* Ba6GaBiSb in P-6: DFT (r2SCAN) density of states N(E) averaged over approximately EF ± 0.2 eV 1.002 states/eV per atom
* CrW3C2N2 in P3m1: WC density of states N(E) averaged over approximately EF ± 0.2 eV 0.344 states/eV per atom
* RuCoPbO6 in P312, ε = -2.25% along [0001], all other strain components zero: DFT (r2SCAN) density of states N(E) averaged over approximately EF ± 0.2 eV 0.331 states/eV per atom, spin polarization near EF 69.46 %, largest on-site spin moment 1.172 μ_B
* Mn2Co4AlGe in P4/mmm, +3% axial strain in the [001] direction: r2SCAN+rVV10 density of states N(E) averaged over approximately EF ± 0.2 eV 0.465 states/eV per atom, spin polarization near EF 56.15 %, largest on-site spin moment 3.116 μ_B
* BaSrMnZn2As2O2 in I4mm, under biaxial strain of +1% in the (001) plane: BEEF-vdW (remark: doubtful: the average over energy may be far from the value at the Fermi level itself, and can even change the other way) density of states N(E) averaged over approximately EF ± 0.2 eV 0.127 states/eV per atom, spin polarization near EF -26.91 %
* MoPtGa in Cmmm: hybrid DFT (HSE06) (remark: doubtful: it relaxed to a cell whose proportions differ from the given one's by over 8%) density of states N(E) averaged over approximately EF ± 0.2 eV 0.256 states/eV per atom
* Ti4AuAl3 in P4/mmm, same cell size and shape as Ti4AuIn3: DFT (r2SCAN) density of states N(E) averaged over approximately EF ± 0.2 eV 0.962 states/eV per atom
* Ru2Al3 in I4/mmm, under biaxial strain of -1.5% in the (001) plane: DFT (r2SCAN) density of states N(E) averaged over approximately EF ± 0.2 eV 0.253 states/eV per atom, energy relative to the unstrained structure 7.802 meV atom⁻¹, mean in-plane stress σ∥ (positive = tensile) -6.101 GPa
* W2VS3Se3 in Cm: DFT-LDA density of states N(E) averaged over approximately EF ± 0.2 eV 0.393 states/eV per atom
* Al3Cu4 in I4/mmm, +0.5% axial strain in the [001] direction: AM05 density of states N(E) averaged over approximately EF ± 0.2 eV 0.194 states/eV per atom
* Cd3BaO4 in Cmmm: WC density of states N(E) averaged over approximately EF ± 0.2 eV 0.158 states/eV per atom
* Co3Au2AgPb2 in Amm2: DFT (r2SCAN) density of states N(E) averaged over approximately EF ± 0.2 eV 0.587 states/eV per atom, spin polarization near EF -45.22 %, largest on-site spin moment 2.014 μ_B
* CaCoAgSi2 in I-4m2, same cell size and shape as CaCoCuSi2: DFT (r2SCAN) density of states N(E) averaged over approximately EF ± 0.2 eV 0.350 states/eV per atom, spin polarization near EF 1.46 %, isotropic shear modulus μ (Hill approximation) 75.80 GPa, E_VRH 195.1 GPa, C11 230.8 GPa, C12 85.17 GPa
* AlCo5Ni4 in P3m1: DFT (PBEsol) density of states N(E) averaged over approximately EF ± 0.2 eV 1.057 states/eV per atom, spin polarization near EF -56.33 %, largest on-site spin moment 1.642 μ_B
* Ir3Zn4 in R-3m: DFT (r2SCAN) density of states N(E) averaged over approximately EF ± 0.2 eV 0.591 states/eV per atom, isotropic shear modulus μ (Hill approximation) 47.90 GPa, E_VRH 132.0 GPa, C11 275.0 GPa, C12 158.6 GPa, C13 123.2 GPa
* Ga4N2AsSb in P3m1: LAK density of states N(E) averaged over approximately EF ± 0.2 eV 0.167 states/eV per atom
* Zr2Mo2CrC5 in R3m, -2% uniaxial strain along [0001]: hybrid DFT (HSE06) (remark: doubtful: the average over energy may be far from the value at the Fermi level itself, and can even change the other way) density of states N(E) averaged over approximately EF ± 0.2 eV 0.168 states/eV per atom
* B2 WMo, +2% (001) biaxial strain, out-of-plane dimension fixed: optB88-vdW density of states N(E) averaged over approximately EF ± 0.2 eV 0.533 states/eV per atom, average Fermi velocity 6.026 10⁵ m/s, energy relative to the unstrained structure 25.12 meV atom⁻¹, mean in-plane stress σ∥ (positive = tensile) 12.13 GPa
* LaPd in Pnma, same cell size and shape as PuPd: DFT (r2SCAN) density of states N(E) averaged over approximately EF ± 0.2 eV 0.698 states/eV per atom
* Sc5SeS4 in Immm, -1% axial strain in the [100] direction: DFT (PBEsol) density of states N(E) averaged over approximately EF ± 0.2 eV 0.530 states/eV per atom, energy relative to the unstrained structure 0.591 meV atom⁻¹, axial stress under uniaxial loading (tensile positive) -1.037 GPa
* In2O2Te in I4/mmm, same cell size and shape as Bi2O2Te: hybrid DFT (HSE06) density of states N(E) averaged over approximately EF ± 0.2 eV 0.229 states/eV per atom
* SrMoS3 in Pm-3m, P = 1.5 GPa: HSE03 density of states N(E) averaged over approximately EF ± 0.2 eV 0.449 states/eV per atom
* B2 CoGa in Pm-3m: r2SCAN+SOC density of states N(E) averaged over approximately EF ± 0.2 eV 0.617 states/eV per atom, average Fermi velocity 2.647 10⁵ m/s
* Y2ReRu2 in Immm: DFT (r2SCAN) density of states N(E) averaged over approximately EF ± 0.2 eV 0.585 states/eV per atom, isotropic shear modulus μ (Hill approximation) 43.60 GPa, E_VRH 119.2 GPa, Voigt-Reuss-Hill Poisson ratio ν_VRH 0.366, speed of sound (longitudinal, polycrystalline) 4.711 km s⁻¹, polycrystalline transverse sound velocity 2.163 km s⁻¹